(11-20)-oriented rhombohedral Ga2MgPt2Zn2 surface (R-3m, no. 166), 8.6-Å-thick slab / HSE / density of states N(E) averaged over approximately EF ± 0.2 eV: 0.278 states/eV per atom
tetragonal Ba2O4Ta (I4/mmm, no. 139), neutral Ta vacancy (V_Ta), 35-atom host supercell, chemical potentials taken from the elemental phases / HSE (remark: doubtful: it includes the strain energy of another functional's geometry) / ΔEf: -1.65 eV
orthorhombic GePd5RuSi2 (Amm2, no. 38), neutral Ge on the Pd site (Ge_Pd) (site 3 of 3), 36-atom host supercell, chemical potentials taken from the elemental phases / MS1 (remark: doubtful: it includes the strain energy of another functional's geometry) / ΔEf: 0.42 eV
tetragonal As2In7P2Sb3 (I-4m2, no. 119), neutral As vacancy (V_As), 28-atom host supercell, chemical potentials taken from the elemental phases / TM (remark: doubtful: it includes the strain energy of another functional's geometry) / ΔEf: 1.91 eV
rhombohedral Cd4HgS2Se3 (R3m, no. 160) / TASK / mh* (harmonic average over directions): 0.329 m_e
(100)-oriented monoclinic Ca3N2 surface (C2/m, no. 12), 4.9-Å-thick slab / GGA-PBEsol / surface energy σ: 0.92 J/m2
Sr4Li4Cu3AgO8 (Pm) / GGA-PBEsol / formation enthalpy: -1.72 eV atom⁻¹
hexagonal Ag2AsBa2Sb (P-6m2, no. 187), Ge incorporated on the As sublattice (Ge_As), 1 of 4 replaced / rMS-RPBEl / substitutional energy: 1.15 eV
tetragonal Al2CaZn4 (I4/mmm, no. 139), neutral Ca vacancy (V_Ca), calculated in a cell of 28 atoms / MS-PBEl / density of states N(E) averaged over approximately EF ± 0.4 eV: 0.331 states/eV per atom
YAP (AlO3Y), Ta incorporated on the Y sublattice (Ta_Y), 1 of 8 replaced / GGA-PBEsol / M_tot per cell: 2 μB / largest atomic spin magnetic moment: 1.017 μB
monoclinic Al2In3P5 (Cm, no. 8), neutral In vacancy (V_In) (site 2 of 3), 30-atom host supercell, chemical potentials taken from the elemental phases / PET-OMat-S (machine-learned potential) / ΔEf: 4.27 eV
(001)-oriented tetragonal F4LiSc surface (I41/a, no. 88), 10.0-Å-thick slab / GGA-PBEsol / IP: 9.23 eV